## CdPbTeO6 (space group P312, trigonal), using the CdSnTeO6 cell parameters
GGA-PBEsol results
lowest optical phonon at the zone centre (negative if imaginary): 50.02 cm⁻¹

## L21 YAu2In
WC results
lowest optical phonon at the zone centre (negative if imaginary): 75.17 cm⁻¹

## MoAgGa2 (space group P4/mmm, tetragonal)
HSE results
lowest optical phonon at the zone centre (negative if imaginary): 125.5 cm⁻¹

## Nb3Au2 (space group I4/mmm, tetragonal), -1.2% (001) biaxial strain
GGA-PBEsol results
lowest optical phonon at the zone centre (negative if imaginary): 98.49 cm⁻¹

## MgIn2GeN4 (space group I-4, tetragonal)
PET-MAD-S 1.6 (machine-learned potential) results
lowest optical phonon at the zone centre (negative if imaginary): 143.2 cm⁻¹

## InGa2P3 (space group I-4m2, tetragonal)
GAM results
lowest optical phonon at the zone centre (negative if imaginary): 89.28 cm⁻¹

## In4GeBi2S (space group I-42m, tetragonal)
SevenNet-l3i5 (machine-learned potential) results
lowest optical phonon at the zone centre (negative if imaginary): 37.24 cm⁻¹

## powellite (CaMoO4), +2% biaxial strain in (001), no Poisson relaxation
r²SCAN results
lowest optical phonon at the zone centre (negative if imaginary): 118.2 cm⁻¹
mean electronic relative permittivity: 3.643
long-wavelength refractive index (mean over directions): 1.909
birefringence (extraordinary less ordinary index): -0.001
lab value: unstrained CaMoO4 (powellite, I41/a): size of the birefringence 0.011 (at 589 nm); unstrained CaMoO4 (powellite, tetragonal, I41/a): refractive index 1.974 (at 589 nm)

## YZrF6 (space group Fm-3m, cubic), +0.5% [110] uniaxial strain
PET-OMAD-S (machine-learned potential) results
lowest optical phonon at the zone centre (negative if imaginary): 34.24 cm⁻¹

## BaS2 (space group Immm, orthorhombic), +3.6% (010) biaxial strain
AM05 results
lowest optical phonon at the zone centre (negative if imaginary): 95.44 cm⁻¹

## ordered ScHf0.5Zr0.5NO2 (space group C2, monoclinic)
MACE-MPA-0+D3(BJ) (machine-learned potential) results
lowest optical phonon at the zone centre (negative if imaginary): -82.46 cm⁻¹

## Ta2V3CN4 (space group P3m1, trigonal)
MACE-MPA-0 (machine-learned potential) results
lowest optical phonon at the zone centre (negative if imaginary): 67.51 cm⁻¹

## ordered Ga0.4Al0.6P0.8As0.2 (space group Imm2, orthorhombic), P = 4 GPa
GGA-PBEsol results
lowest optical phonon at the zone centre (negative if imaginary): 71.78 cm⁻¹

## Sr4Sb2O (space group I4mm, tetragonal), +2.4% (001) biaxial strain
r²SCAN results
lowest optical phonon at the zone centre (negative if imaginary): 48.97 cm⁻¹

## rhombohedral BaBiO3 (space group R-3, rhombohedral), +2.25% (11-20) biaxial strain
r²SCAN results
remark: doubtful: the cells may differ in a second way, such as a distortion that only some of them made, so their differences needn't come from the stated change
lowest optical phonon at the zone centre (negative if imaginary): 50.68 cm⁻¹

## K2CaZrS4 (space group P2/m, monoclinic)
PET-MAD-S 1.6 (machine-learned potential) results
lowest optical phonon at the zone centre (negative if imaginary): 76.05 cm⁻¹